Simulation summary

When NaMnHf2F11 in #12 is calculated with r2SCAN, the largest spin moment on one atom is 4.650 μB.